{"compound": "a-SiO2 surface at a coverage of 4.1 OH/nm²", "system": "band of the O-H stretch of hydrogen-bonded OH bonded to Si (one mode per cell) at the reacting site after the step O-H* + O-MoCl4* → (O)2MoCl3* + HCl (earlier: MoCl5 binds at O-H and loses Cl as HCl), 1.5 nm² per periodic cell", "method": "r2SCAN+rVV10", "remark": "such values missed their lab check in r2SCAN+rVV10; one small patch, and a learned potential made the glass; the product may have lower forms; rough for a hydrogen-bonded group", "0→1 transition wavenumber (Morse oscillator estimate) [cm⁻¹]": 3270}
{"compound": "reaction GeCl3(NC4H8)(g) + e⁻ → GeCl2(NC4H8)⁺(g) + Cl⁻(g) + e⁻", "system": "ligand: pyrrolidino", "method": "r2SCAN-D4//ωB97X-D3(BJ)", "remark": "not checked against measurements", "0 K thermochemical threshold energy [eV]": 7.38}
{"compound": "InGaZnO4 in a low-density amorphous state at 5.24 g/cm³", "system": "In atom (bonded to 5 O; to 6 O without the defect; 3.80 Å from the defect) at interstitial H (charge +1; as a hydroxyl; nearest metals Zn at 2.6 Å, Zn at 2.6 Å, In at 2.8 Å, In at 2.9 Å and Ga at 3.2 Å)", "method": "DFT (r2SCAN)", "remark": "such values missed their lab check, which had only other elements; a learned potential made the glass", "quadrupole coupling constant C_Q of ¹¹⁵In [MHz]": 360, "asymmetry parameter η of the electric field gradient tensor": 0.69}
{"compound": "Σ25 [001](430) symmetrical tilt grain boundary in face-centered cubic copper", "method": "RPBE", "remark": "the same calculation in r2SCAN missed its lab check; may depend on the cell's size", "grain-boundary energy, γGB [J m-2]": 0.571}
{"compound": "bare amorphous HfO2", "system": "reaction MoCl5 → MoCl4* + Cl*, 1.19 nm² cell, gas at 10 Pa", "method": "transition-state theory on optB88-vdW//r2SCAN+rVV10", "remark": "r2SCAN+rVV10 missed its lab check on sticking probabilities; an upper limit; no saddle was found; one patch of a glass that a learned potential made", "log10 of the reaction probability at 250 °C": 0.0}
{"compound": "amorphous oxide with a metal composition of In:Ga:Zn = 4:1:1", "system": "In atom (bonded to 5 O; 3.77 Å from the defect) at an O vacancy holding two H (charge +2; as one H on metal and a hydroxyl; the missing O was bonded to 2 In, 1 Ga and 1 Zn; nearest metals In at 1.6 Å, Ga at 2.4 Å, In at 2.5 Å, Zn at 2.8 Å and In at 3.7 Å)", "method": "LAK on r2SCAN geometries", "remark": "such values missed their lab check, which had only other elements; a learned potential made the glass", "quadrupole coupling constant C_Q of ¹¹⁵In [MHz]": -225}
{"compound": "CHCHC(O)CCHC adsorbate on Mo(110)", "method": "rev-vdW-DF2", "q_Bader(ads) [e]": -2.94, "adsorption-induced work function shift Δφ for a surface area of 1.12 nm² per adsorbate [eV]": -0.27, "highest harmonic vibrational frequency of the adsorbate [cm⁻¹]": 2970}
{"compound": "the gas-phase dissociative ionization e⁻ + SnI4 → SnI3⁺ + I + 2 e⁻", "method": "PBE0-D3(BJ)//ωB97X-D3(BJ)", "remark": "not checked against measurements", "0 K thermochemical threshold energy [eV]": 9.97}